Q: What does PBEsol give for As2 Ga3 In3 N2 P2 in P1, #1?
A: The Vickers hardness H$_V$ from an empirical formula is 6.085 GPa, the polycrystalline longitudinal sound velocity is 4.964 km s⁻¹, the transverse sound velocity v$_t$ of the polycrystalline aggregate is 2.692 km s⁻¹ and the θ$_D$ from the mean sound velocity is 330.9 K.

Q: What does r²SCAN+SOC give for Ru3 Ta1 Zn2 in P4/mmm, #123?
A: The average volume per atom is 14.2 Å^3/atom.

Task: estimate the rVV10 result for Bi4 Ca1 O8 Sr1 in Cm, #8.
Answer: E$_{form}$ -1.86 eV per atom

Q: What does PBEsol give for Co6 Cu3 Nb1 Ta2 in Immm, #71?
A: The E$_{form}$ is -0.13 eV per atom.

Task: estimate the PET-OMat-S (machine-learned potential) result for Cl6 In1 Lu1 Tl2 in R3, #146.
Answer: E$_{form}$ -1.69 eV per atom

Q: What does PBEsol give for C1 Si3 in P31m, #157?
A: The average volume per atom is 14.7 Å^3/atom.

Q: What does r²SCAN+D3(BJ) give for VTe$_2$ (vanadium ditelluride) in R3m, #160?
A: The lattice constant a is 3.614 Å, the unit-cell edge length c is 20.50 Å, the theoretical density is 6.579 g/cm³ and the average nearest-neighbour interatomic distance is 2.705 Å.

Q: What does r²SCAN give for Se3 Sr2 in I4$_1$md, #109 (at 4 GPa)?
A: The average volume per atom is 26.1 Å^3/atom.